First-principles data

Compound & Space group & Case & experiment & Theory & Heat of formation [eV per atom] \\
\hline
Rh2O3 & Pbcn & - & Rh2O3 (phase not stated): formation enthalpy = -91.5 kcal/mol, or -0.794 eV/atom (298 K) & DFT-r2SCAN & -0.89 \\
K$_3$LuO$_7$Si$_2$ & P6$_3$/mmc & - & - & DFT-r2SCAN & -2.94 \\
Ga$_4$In$_3$Pt$_3$ & Im$\bar{3}$m & ISPIN = 1 & - & r2SCAN+rVV10 & -0.54 \\
AuMgRh & P4/nmm & - & - & DFT-r2SCAN & -0.33 \\
DyCu₂Si₂ & I4/mmm, tetragonal & - & - & DFT (LDA) & -0.67 \\
AgKPd$_2$ & R$\bar{3}$m & - & - & DFT-r2SCAN & -0.05 \\
CsTe$_3$Y$_2$ & P6$_3$/mmc & - & - & DFT-PBE & -1.38 \\
CsCeRh5As2 & P4/mmm & - & - & DFT-PBE & -0.58 \\
Ag$_3$NaS$_2$ & Fd$\bar{3}$m & - & - & DFT-r2SCAN & -0.46 \\
BaKO$_7$ScSi$_2$ & P2$_1$/m & - & - & DFT-r2SCAN & -3.23 \\
Cl$_6$Li$_2$Pd & Pnnm & - & - & HSE06+D3 & -1.19 \\
KLaIr4Ga4 & P4/mmm & - & - & DFT-PBE & -0.43 \\
IrLaSn$_2$Zn & P4/nmm & - & - & DFT-r2SCAN & -0.63 \\
tungsten ditelluride & P6$_3$/mmc & - & WTe2 (Pmn21): formation enthalpy = -38 kJ/mol (single crystal, 298.15 K, fluorine combustion calorimetry) & HSE06+D3 & -0.13 \\
sodium orthovanadate & P$\bar{4}$2$_1$c & - & Na3VO4 (phase not stated): formation enthalpy = -1763.5 kJ/mol, or -2.2847 eV/atom (298 K) & DFT-r2SCAN & -2.30 \\
Ba2Be3O5 & P321 & - & - & r2SCAN+rVV10 & -2.96 \\